crystal; symmetry; system; theory; remark; result
MnFe3Ga4 intermetallic; P4/mmm; -; PBEsol+DMFT; -; "largest lasting moment of a d shell in the paramagnet 2.272 μB; largest instantaneous moment of a d shell 2.779 μB"
Mn2Co3Al intermetallic; Cmmm; -1% uniaxial deformation along [001]; PBEsol+DMFT; -; "largest lasting moment of a d shell in the paramagnet 3.141 μB; largest instantaneous moment of a d shell 3.389 μB"
iron nickel platinum nitride (Fe6NiPtN2); I4/mmm; -; PBEsol+DMFT; -; "largest lasting moment of a d shell in the paramagnet 1.907 μB; largest instantaneous moment of a d shell 2.440 μB; mass enhancement of the quasiparticles 4.295"
MnO; Cm; at 4 GPa; PBEsol+DMFT; -; "largest lasting moment of a d shell in the paramagnet 4.795 μB; largest instantaneous moment of a d shell 4.816 μB"
TiCu2Al intermetallic; P4/mmm; P4/mmm atomic arrangement with 33% mixed pairs; PBEsol+DMFT; -; "largest lasting moment of a d shell in the paramagnet 0.475 μB; largest instantaneous moment of a d shell 1.696 μB; mass enhancement of the quasiparticles 1.444"
TaNi3 intermetallic; Pm-3m; -; PBEsol+DMFT; -; "largest lasting moment of a d shell in the paramagnet 0.103 μB; largest instantaneous moment of a d shell 1.050 μB; mass enhancement of the quasiparticles 1.178"
Mn3Si; Pm-3n; -; PBEsol+DMFT; -; "largest lasting moment of a d shell in the paramagnet 0.805 μB; largest instantaneous moment of a d shell 2.102 μB; mass enhancement of the quasiparticles 1.930"
La2Rh4FeBi3; P-4m2; -; PBEsol+DMFT; not the ground state; "largest lasting moment of a d shell in the paramagnet 2.759 μB; largest instantaneous moment of a d shell 2.905 μB"
niobium mononitride; Cmcm; -; PBEsol+DMFT; -; "largest lasting moment of a d shell in the paramagnet 0.084 μB; largest instantaneous moment of a d shell 1.590 μB; mass enhancement of the quasiparticles 1.103"
CrIr3 intermetallic; Pm-3m; -; PBEsol+DMFT; -; "largest lasting moment of a d shell in the paramagnet 1.117 μB; largest instantaneous moment of a d shell 2.322 μB; mass enhancement of the quasiparticles 1.827"
VPd3; P63/mmc; -; PBEsol+DMFT; -; "largest lasting moment of a d shell in the paramagnet 1.421 μB; largest instantaneous moment of a d shell 2.333 μB; mass enhancement of the quasiparticles 2.241"
CsFeSb; P4/nmm; at 2 GPa; PBEsol+DMFT; -; "largest lasting moment of a d shell in the paramagnet 1.556 μB; largest instantaneous moment of a d shell 2.255 μB; mass enhancement of the quasiparticles 3.166"
chromium molybdenum boride (CrMoB2); Amm2; -; PBEsol+DMFT; -; "largest lasting moment of a d shell in the paramagnet 0.298 μB; largest instantaneous moment of a d shell 1.912 μB; mass enhancement of the quasiparticles 1.236"
MnCoP; P4/nmm; -; PBEsol+DMFT; -; "largest lasting moment of a d shell in the paramagnet 2.389 μB; largest instantaneous moment of a d shell 2.865 μB"
CoNi5Al intermetallic; I4mm; -; PBEsol+DMFT; -; "largest lasting moment of a d shell in the paramagnet 1.208 μB; largest instantaneous moment of a d shell 1.720 μB; mass enhancement of the quasiparticles 2.499"
mercury chromite; I4_1/amd; (100) biaxial strain, ε = -3%; PBEsol+DMFT; -; "largest lasting moment of a d shell in the paramagnet 2.935 μB; largest instantaneous moment of a d shell 3.069 μB"